DFT results

Zr3NiCu2Al3 in P-62m, no. 189
functional: EAM (force field)
elastic stiffness c44: 51.39 GPa
Hill-averaged Poisson ratio: 0.380
longitudinal acoustic velocity (polycrystalline average): 5.158 km/s
speed of sound (shear waves, polycrystal): 2.272 km/s
Debye characteristic temperature from elastic data: 300.2 K

Cr6O in P-31m, no. 162
functional: PET-OMAD-S (machine-learned potential)
elastic stiffness c44: 65.08 GPa
Hill-averaged Poisson ratio: 0.384
longitudinal acoustic velocity (polycrystalline average): 6.887 km/s
speed of sound (shear waves, polycrystal): 2.991 km/s
Debye characteristic temperature from elastic data: 457.4 K

SrInGaSnO6 in R3, no. 146
functional: MACE-MPA-0 (machine-learned potential)
elastic stiffness c44: 42.97 GPa
Hill-averaged Poisson ratio: 0.329
longitudinal acoustic velocity (polycrystalline average): 5.549 km/s
speed of sound (shear waves, polycrystal): 2.803 km/s
Debye characteristic temperature from elastic data: 396.6 K

KOsF6 in R-3m, no. 166
functional: PBEsol
elastic stiffness c44: 6.18 GPa
max. atomic spin moment m_s: 1.586 μB
Hill-averaged Poisson ratio: 0.348

CoPt8 in I4/mmm, no. 139
functional: PET-OMat-S (machine-learned potential)
elastic stiffness c44: 89.18 GPa
Hill-averaged Poisson ratio: 0.367
longitudinal acoustic velocity (polycrystalline average): 3.990 km/s
speed of sound (shear waves, polycrystal): 1.827 km/s
Debye characteristic temperature from elastic data: 247.4 K

SrTaIr in P4/nmm, no. 129
functional: PET-OMAD-S (machine-learned potential)
elastic stiffness c44: 26.73 GPa
Hill-averaged Poisson ratio: 0.288
longitudinal acoustic velocity (polycrystalline average): 3.224 km/s
speed of sound (shear waves, polycrystal): 1.758 km/s
Debye characteristic temperature from elastic data: 200.6 K

ScRuNiAl in F-43m, no. 216
functional: PBEsol
elastic stiffness c44: 85.26 GPa
Hill-averaged Poisson ratio: 0.285
longitudinal acoustic velocity (polycrystalline average): 6.319 km/s
speed of sound (shear waves, polycrystal): 3.463 km/s
Debye characteristic temperature from elastic data: 477.9 K

Al3Co2 in P-3m1, no. 164
functional: EAM (force field)
elastic stiffness c44: 65.67 GPa
Hill-averaged Poisson ratio: 0.303
longitudinal acoustic velocity (polycrystalline average): 6.846 km/s
speed of sound (shear waves, polycrystal): 3.638 km/s
Debye characteristic temperature from elastic data: 508.4 K

NbWSeTe3 in P3m1, no. 156
functional: rVV10
elastic stiffness c44: 11.46 GPa
Hill-averaged Poisson ratio: 0.258

Cu2In3 in P-3m1, no. 164
functional: PET-OMat-S (machine-learned potential)
elastic stiffness c44: 11.99 GPa
Hill-averaged Poisson ratio: 0.452
longitudinal acoustic velocity (polycrystalline average): 2.938 km/s
speed of sound (shear waves, polycrystal): 0.870 km/s
Debye characteristic temperature from elastic data: 108.6 K

SrCaCdGa in F-43m, no. 216
functional: HSE06
elastic stiffness c44: 29.45 GPa
Hill-averaged Poisson ratio: 0.246
longitudinal acoustic velocity (polycrystalline average): 3.606 km/s
speed of sound (shear waves, polycrystal): 2.093 km/s
Debye characteristic temperature from elastic data: 224.8 K

Cd2Zn3S2Se3 in R3m, no. 160
functional: PET-OMAD-S (machine-learned potential)
elastic stiffness c44: 20.00 GPa
Hill-averaged Poisson ratio: 0.333
longitudinal acoustic velocity (polycrystalline average): 4.207 km/s
speed of sound (shear waves, polycrystal): 2.106 km/s
Debye characteristic temperature from elastic data: 246.3 K

BaAlIn3 in I4mm, no. 107
functional: PET-OMAD-S (machine-learned potential)
elastic stiffness c44: 19.74 GPa
Hill-averaged Poisson ratio: 0.316
longitudinal acoustic velocity (polycrystalline average): 3.207 km/s
speed of sound (shear waves, polycrystal): 1.664 km/s
Debye characteristic temperature from elastic data: 183.9 K

Ca2MgNSb in P4/mmm, no. 123
functional: PBEsol
elastic stiffness c44: 66.60 GPa
Hill-averaged Poisson ratio: 0.176
longitudinal acoustic velocity (polycrystalline average): 5.997 km/s
speed of sound (shear waves, polycrystal): 3.761 km/s
Debye characteristic temperature from elastic data: 452.7 K

Ga6N2PAs3 in P3m1
functional: PBEsol
elastic stiffness c44: 41.95 GPa
Hill-averaged Poisson ratio: 0.294
estimated Vickers hardness (empirical correlation): 6.248 GPa
longitudinal acoustic velocity (polycrystalline average): 5.165 km/s
speed of sound (shear waves, polycrystal): 2.789 km/s
Debye characteristic temperature from elastic data: 351.9 K

Lu4SnC2Sb in P-6m2
functional: PET-OMAD-S (machine-learned potential)
elastic stiffness c44: 51.71 GPa
Hill-averaged Poisson ratio: 0.243
longitudinal acoustic velocity (polycrystalline average): 3.884 km/s
speed of sound (shear waves, polycrystal): 2.263 km/s
Debye characteristic temperature from elastic data: 277.1 K